{"formula": "tetragonal Zr4PdSi (zirconium palladium silicide)", "sg": "P4/mcc, #124", "case": "(2 2 1) face", "xc": "r2SCAN", "surface energy [J/m2]": 2.0}
{"formula": "monoclinic Ti4BN3(1 0 1)", "sg": "C2/m, #12", "xc": "r2SCAN", "work function [eV]": 3.4}